Calculated properties

L10 CoFe (space group P4/mmm) by r2SCAN → net magnetic moment μ 0.58 μB per atom [expt.: CoFe (Pm-3m): saturation moment per atom = 2.5 μB (0 K)]